Simulation summary

According to DFT (r2SCAN), Pd8Al2Se [C2/m] has a width of the energy range where the principal components of Re ε differ in sign of 0.00 eV and an interband ε2 averaged over 800–2500 nm of 34.
According to DFT (r2SCAN), HfZrTiPd4As4 [Pm] has an average QTAIM charge of Hf of 1.74 e, an average QTAIM charge of Zr of 1.73 e, an average QTAIM charge of Ti of 1.45 e, an average QTAIM charge of Pd of -0.45 e and an average QTAIM charge of As of -0.78 e.
According to DFT (r2SCAN), TaPd3Pt4 [I4/mmm] has a bare intraband plasma frequency ħω_p of 3.95 eV, a lowest principal unscreened plasma frequency of 2.92 eV, a plasmonic quality factor −ε1/ε2 at 633 nm of 0.32, a solar absorptivity of the opaque material of 33 %, a light transmittance τv of a 10 nm layer of 17 % and a width of the energy range where the principal components of Re ε differ in sign of 0.00 eV.
According to DFT (r2SCAN), BaSr2IrO6 [P2_1/c] has an energy offset ΔE to the next same-spin valence band of 0.00 eV.
According to DFT (r2SCAN), Na2UPuS4 [P2/m] has a formation energy of -1.86 eV atom⁻¹.
According to DFT (r2SCAN), CeIr2Si2 [P4/nmm] has a C11 of 276 GPa, a C12 of 116 GPa, a C13 of 130 GPa, a C33 of 292 GPa, a C44 of 85.6 GPa and a C66 of 76.6 GPa.
According to DFT (r2SCAN), Y2MnCoSi2 [P-4m2] has a formation energy of -0.66 eV atom⁻¹.
At the r2SCAN+rVV10 level, Ca2LaCuSe4 [Cmcm] shows a cell volume per atom of 24.5 Å³ per atom.